{"formula": "Sn2SiC", "sg": "P3m1, no. 156", "case": "uniaxially strained by +2% along [0001], zero transverse strain", "xc": "r2SCAN", "lowest Γ-point phonon frequency excluding acoustic modes (imaginary reported as negative) [cm-1]": 64.24}